Calculated properties

## trigonal TaMoN₂ [P3̄m1]
r²SCAN results
remark: doubtful: it includes the strain energy of another functional's geometry
E_f: -0.79 eV atom⁻¹

## hexagonal ordered AlTe₀.₅Se₀.₅ [P6̄m2]
r2SCAN+D4 results
E_f: -0.60 eV atom⁻¹